- YCr2Ga2 (I4/mmm): DFT (r2SCAN) E$_f$ -0.35 eV per atom
- cubic Pd$_{12}$Cr (Im-3, no. 204): SevenNet-l3i5 (machine-learned potential) (remark: not the ground state) E$_f$ 0.02 eV per atom
- rhombohedral ZnBa$_2$SeO$_6$ (R-3m, no. 166): DFT (r2SCAN) E$_f$ -2.02 eV per atom
- Ti3NbFe2 (P4/mmm): DFT (r2SCAN) E$_f$ -0.12 eV per atom
- trigonal Sn$_4$CGe$_3$ (P3m1, no. 156): DFT (r2SCAN) E$_f$ 0.44 eV per atom
- tetragonal IrFe$_6$Nb (P4/mmm, no. 123): WC (remark: doubtful: it includes the strain energy of another functional's geometry) E$_f$ -0.03 eV per atom
- orthorhombic IrAsS (Pmn2$_1$, no. 31): PET-OMat-S (machine-learned potential) E$_f$ -0.53 eV per atom
- tetragonal VIn$_2$Cl$_5$Br (I4mm, no. 107): PET-OMat-S (machine-learned potential) E$_f$ -1.17 eV per atom
- cubic GaNiPtLi (F-43m, no. 216): DFT (r2SCAN) E$_f$ -0.55 eV per atom
- orthorhombic Zr$_2$SiGeO$_8$ (Pmma, no. 51): DFT-PBEsol E$_f$ -2.73 eV per atom
- tetragonal SnCa$_2$GeO$_6$ (I4/m, no. 87): DFT (LDA) E$_f$ -2.60 eV per atom
- rhombohedral Al$_2$Ag$_2$Co (R3m, no. 160), in the ferromagnetic phase: r2SCAN-L (remark: doubtful: it includes the strain energy of another functional's geometry) E$_f$ 0.05 eV per atom
- trigonal Zn$_4$Sn$_4$S$_7$Se (P3m1, no. 156): PET-OMat-S (machine-learned potential) (remark: doubtful: it includes the strain energy of another functional's geometry) E$_f$ -0.50 eV per atom
- hexagonal Ni$_2$Ir$_3$La (P6/mmm, no. 191): hybrid DFT (HSE06) (remark: doubtful: it includes the strain energy of another functional's geometry) E$_f$ -0.43 eV per atom
- tetragonal Ag$_2$Cs$_3$Cl$_3$IBr (I-4m2, no. 119): rVV10 (remark: doubtful: it includes the strain energy of another functional's geometry) E$_f$ -1.45 eV per atom
- monoclinic SnHf$_2$Se$_6$ (C2/m, no. 12): DFT (LDA) (remark: doubtful: it includes the strain energy of another functional's geometry) E$_f$ -0.97 eV per atom
- CoNi2Si6 (I4/mmm): DFT (r2SCAN) E$_f$ -0.41 eV per atom
- tetragonal Ni$_9$CrSc$_2$ (P4/mmm, no. 123): DFT-PBEsol E$_f$ -0.28 eV per atom
- WAlO4 (C2/m): DFT (LDA) E$_f$ -2.89 eV per atom
- CaAu2Si2 (I4/mmm): DFT-PBEsol E$_f$ -0.54 eV per atom
- tetragonal AuCuK$_2$I$_6$ (I4/mmm, no. 139): DFT (r2SCAN) E$_f$ -0.88 eV per atom
- MgCd3Zn2S6 (P3m1): DFT-PBEsol E$_f$ -0.79 eV per atom
- tetragonal Rh$_3$W (I4/mmm, no. 139): vdW-DF-cx E$_f$ -0.24 eV per atom
- monoclinic Cs$_2$N$_2$F (C2/m, no. 12): DFT (LDA) (remark: doubtful: it includes the strain energy of another functional's geometry) E$_f$ -1.33 eV per atom
- orthorhombic VNbN$_2$ (Fdd2, no. 43): WC (remark: doubtful: it includes the strain energy of another functional's geometry) E$_f$ -1.31 eV per atom
- tetragonal Co$_3$Pt$_2$Fe$_3$ (P-4m2, no. 115): DFT-PBEsol E$_f$ -0.07 eV per atom
- trigonal CdHgMgSe$_3$ (P3m1, no. 156): DFT (r2SCAN) E$_f$ -0.81 eV per atom
- tetragonal BiPb$_4$Nb$_4$Sb$_3$ (I4mm, no. 107): PET-OMat-S (machine-learned potential) E$_f$ 0.21 eV per atom
- rhombohedral Pb$_4$SSe$_2$Te (R3m, no. 160), R3m-ordered, unlike-pair fraction 10%: hybrid DFT (HSE06) E$_f$ -0.55 eV per atom
- tetragonal AgSr$_2$LiO$_4$ (P4/mmm, no. 123): RPA@r2SCAN (remark: doubtful: it includes the strain energy of another functional's geometry) E$_f$ -2.01 eV per atom
- Ni3InSn2 (P6/mmm): hybrid DFT (HSE06) (remark: doubtful: it includes the strain energy of another functional's geometry) E$_f$ -0.33 eV per atom
- trigonal Pb$_2$Zr$_3$HfAs$_2$ (P-3m1, no. 164), P-3m1-ordered, unlike-pair fraction 0%: hybrid DFT (HSE06) (remark: doubtful: it includes the strain energy of another functional's geometry) E$_f$ -0.75 eV per atom